DFT results

| compound | space group | theory | result |
|---|---|---|---|
| Au5Cs6H | C2/m | DFT (r2SCAN) | mean Bader charge (Cs) 0.79 e; mean Bader charge (Au) -0.79 e; mean Bader charge (H) -0.78 e |
| TmH2Br | R-3m | r2SCAN+rVV10 | mean Bader charge (Tm) 1.93 e; mean Bader charge (H) -0.64 e; mean Bader charge (Br) -0.65 e |
| CoMgB | P4/nmm | DFT (r2SCAN) | mean Bader charge (Mg) 1.57 e; mean Bader charge (Co) -0.35 e; mean Bader charge (B) -1.22 e |
| Co4Sr3RaO12 | P1 | r2SCAN+U | mean Bader charge (Ra) 1.67 e; mean Bader charge (Sr) 1.68 e; mean Bader charge (Co) 1.61 e; mean Bader charge (O) -1.09 e |
| Mg2Mn3O8 | C2/m | r2SCAN+U | mean Bader charge (Mg) 1.77 e; mean Bader charge (Mn) 2.00 e; mean Bader charge (O) -1.19 e |
| NiHf2Ge2 | C2/m | DFT (r2SCAN) | mean Bader charge (Hf) 1.48 e; mean Bader charge (Ni) -0.75 e; mean Bader charge (Ge) -1.10 e |
| La8As3PS4 | R-3m | r2SCAN+rVV10 | mean Bader charge (La) 1.64 e; mean Bader charge (As) -1.76 e; mean Bader charge (P) -1.84 e; mean Bader charge (S) -1.50 e |
| VAlKF6 | Imma | r2SCAN+U | mean Bader charge (K) 0.94 e; mean Bader charge (Al) 2.64 e; mean Bader charge (V) 1.63 e; mean Bader charge (F) -0.87 e |
| Zn9Sc2Ca | R-3m | DFT (r2SCAN) | mean Bader charge (Ca) 1.36 e; mean Bader charge (Sc) 1.47 e; mean Bader charge (Zn) -0.48 e |
| W5Si3-type pentavanadium trisilicide | - | DFT (r2SCAN) | mean Bader charge (V) 0.77 e; mean Bader charge (Si) -1.28 e |
| V3ZnTl2F12 | C2/m | r2SCAN+U | mean Bader charge (Tl) 0.91 e; mean Bader charge (Zn) 1.54 e; mean Bader charge (V) 1.98 e; mean Bader charge (F) -0.77 e |
| Sn3Mg2O8 | P63mc | DFT (r2SCAN) | mean Bader charge (Mg) 1.77 e; mean Bader charge (Sn) 2.53 e; mean Bader charge (O) -1.39 e |
| Ce8TiS17 | C2/m | DFT (r2SCAN) | mean Bader charge (Ce) 1.97 e; mean Bader charge (Ti) 1.89 e; mean Bader charge (S) -1.04 e |
| Pa2Br8Cl | C2/m | r2SCAN+rVV10 | mean Bader charge (Pa) 2.40 e; mean Bader charge (Br) -0.52 e; mean Bader charge (Cl) -0.66 e |
| VCa6O8 | I4/mmm | r2SCAN+U | mean Bader charge (Ca) 1.54 e; mean Bader charge (V) 2.18 e; mean Bader charge (O) -1.43 e |
| Zn2AuCa5 | I4/mcm | DFT (r2SCAN) | mean Bader charge (Ca) 1.25 e; mean Bader charge (Au) -2.92 e; mean Bader charge (Zn) -1.66 e |
| Mo5V2Nb5 | C2/m | DFT (r2SCAN) | mean Bader charge (Nb) 0.37 e; mean Bader charge (V) 0.53 e; mean Bader charge (Mo) -0.58 e |
| AlOF | P21/c | DFT (r2SCAN) | mean Bader charge (Al) 2.60 e; mean Bader charge (O) -1.70 e; mean Bader charge (F) -0.91 e |
| Au4Mg2Sr2Ba3 | P-3m1 | r2SCAN+rVV10 | mean Bader charge (Ba) 1.20 e; mean Bader charge (Sr) 1.05 e; mean Bader charge (Mg) 1.09 e; mean Bader charge (Au) -1.97 e |
| Ca2CoRhO6 | P-1 | r2SCAN+U | mean Bader charge (Ca) 1.62 e; mean Bader charge (Co) 1.74 e; mean Bader charge (Rh) 1.81 e; mean Bader charge (O) -1.13 e |
| Mg17Y2 | R-3m | DFT (r2SCAN) | mean Bader charge (Y) 1.33 e; mean Bader charge (Mg) 0.66 e |
| CsScTe3O8 | P-1 | DFT (r2SCAN) | mean Bader charge (Cs) 0.90 e; mean Bader charge (Sc) 2.17 e; mean Bader charge (Te) 2.33 e; mean Bader charge (O) -1.26 e |
| MnNb3B7 | Cmcm | DFT (r2SCAN) | mean Bader charge (Nb) 1.41 e; mean Bader charge (Mn) 0.62 e; mean Bader charge (B) -0.69 e |
| Ir5Fe2V | Fmm2 | DFT (r2SCAN) | mean Bader charge (V) 1.32 e; mean Bader charge (Fe) 0.72 e; mean Bader charge (Ir) -0.55 e |